Simulation summary

Formula; Space group; Case; Functional; Remark; Result
Ir5Sn7; I4mm; substitutional Bi impurity at the Sn site (site 1 of 3), 1 out of 21; r²SCAN; -; density of states within about 0.4 eV of the Fermi level 0.325 states/eV per atom
CoPt4Ni4; I4/mmm; substitutional Fe impurity at the Ni site, 1 out of 12; GGA-PBEsol; -; substitution energy -0.5 eV
Mn2Fe2Co3; Imm2; (100) slab, 6.1-Å-thick slab; r²SCAN; doubtful; work function 4.1 eV
Ti4NbRu5; P4/mmm; -; GGA-PBEsol; -; bulk modulus 240 GPa
VNbO4; P-421m; (100) surface, 7.0 Å film; GGA-PBEsol; -; "density of states within about 0.2 eV of the Fermi level 0.486 states/eV per atom; spin polarisation near the Fermi level 87.83 %; largest spin moment on one atom 1.312 μB"
CoPt2Pd2; I4/mmm; (110) slab, 5.7-Å-thick slab; r²SCAN; -; "mean distance to the nearest neighbour 2.640 Å; distance between the film's outermost nuclei 3.887 Å; shortest distance between two atoms 2.566 Å"
Al3BN2P2; P3m1; neutral B-on-Al antisite (site 2 of 3), supercell of 32 atoms; GGA-PBEsol; -; density of states within about 0.4 eV of the Fermi level 0.116 states/eV per atom
SrEuCa12; R-3; -; r²SCAN; -; net moment 0.6 μB/atom
TaNbP2; C2; -; BEEF-vdW; -; energy of formation -1.0 eV/atom
Mg14GaSn; P-6m2; -; r2SCAN+rVV10; -; density of states within about 0.4 eV of the Fermi level 0.392 states/eV per atom
copper (Cu); -; substitutional Sn atom, 1 out of 27; GGA-PBEsol; -; density of states within about 0.4 eV of the Fermi level 0.314 states/eV per atom
Pt7ZnSi2; I4/mmm; -; MACE-MPA-0 (machine-learned potential); -; "shear modulus (Hill average) 61.27 GPa; Young's modulus (Hill average) 166.1 GPa; elastic constant C11 262.4 GPa; elastic constant C12 170.7 GPa; elastic constant C13 152.5 GPa; elastic constant C33 252.3 GPa"
MnIrCoPb; Imm2; -; PBEsol+DMFT; -; theoretical band gap 0.0 eV
barium bismuthate (BaBiO3); R3; substitutional Pb impurity at the Bi site (site 2 of 2), 1 out of 8; r2SCAN+rVV10; -; "net spin moment of the cell 1 μB; largest spin moment on one atom 0.102 μB"
V3Mo3Sb2; R32; (10-10) slab, 8.1-Å-thick slab; r2SCAN+SOC; -; work function 4.1 eV
AuCu2GaTe4; I-42m; neutral Au self-interstitial, supercell of 32 atoms; HSE; -; density of states within about 0.4 eV of the Fermi level 0.411 states/eV per atom
NbPtCu; P-6m2; (11-20) slab, 8.6-Å-thick slab; r2SCAN+SOC; -; theoretical band gap 0.0 eV
MgHfAs2; R3m; substitutional Se impurity at the As site (site 1 of 2), 1 out of 32; MS1; doubtful: it includes the strain energy of another functional's geometry; substitution energy -0.7 eV
MgGa2SnO6; R3; neutral Mg-site vacancy, supercell of 40 atoms; r²SCAN; -; "net spin moment of the cell 2 μB; largest spin moment on one atom 0.331 μB"
Hf2CoSn; P21/m; -; PET-OMat-S (machine-learned potential); -; volume 20 Å³/atom
CaCu2Al; P63/mmc; (10-10) slab, 10.9-Å-thick slab; LDA; -; theoretical band gap 0.0 eV
Cd3Ga2HfO8; Cm; neutral O-site vacancy (site 4 of 8), supercell of 28 atoms; HSE; -; "theoretical widest gap near the Fermi level 2.481 eV; theoretical gap between filled and empty levels 2.481 eV"
Ti2Sn3S8Se2; P3m1; neutral Sn-on-Ti antisite (site 2 of 2), supercell of 45 atoms; r2SCAN+D3(BJ); -; "net spin moment of the cell 0.000 μB; largest spin moment on one atom 0.000 μB"
Pt8Au; I4/mmm; neutral Au-on-Pt antisite (next to 2 Au and 10 Pt), supercell of 27 atoms; r²SCAN; -; "mean outward shift of the defect site's first shell of neighbours 0.009 Å; largest shift of a host atom 0.022 Å"
Zn3SSeTe; Pm; substitutional Bi impurity at the Te site (site 1 of 2), 1 out of 4; PBEsol+D3(BJ); doubtful: it includes the strain energy of another functional's geometry; substitution energy 1.9 eV
Ta4TiWMo10; Cmmm; -; GGA-PBEsol; -; "longitudinal speed of sound in a polycrystal 5.620 km/s; transverse speed of sound in a polycrystal 2.904 km/s; elastic Debye temperature 385.5 K"
BaSrTe2; P4/mmm; (110) slab, 6.8-Å-thick slab; HSE; -; electron affinity 2.2 eV
UTi2O6; C2/m; substitutional Bi impurity at the Ti site, 1 out of 8; GGA-PBEsol; -; "lattice constant a 10.21 Å; lattice constant b 3.750 Å; lattice constant c 6.839 Å; mean distance from the doped site to its 6 nearest neighbours 2.274 Å; change in volume per atom 3.894 %"
Fe2S3; R-3c; -; HSE03; doubtful; theoretical band gap 0.5 eV
HfTa2NbC4; R3m; (11-20) surface, 6.3 Å film; HSE; doubtful: it includes the strain energy of another functional's geometry; surface energy 3.6 J/m2
Ag5Sn; -; slab cut parallel to the (010) plane, ~9 Å slab cut parallel to {110} of the cubic parent structure, with Au occupying the outermost Ag sites; r²SCAN; -; work function 4.7 eV
rhenium ditelluride (ReTe2); -; slab cut parallel to the (001) plane, with a thickness of about 13 Å; LDA; -; density of states within about 0.2 eV of the Fermi level 0.610 states/eV per atom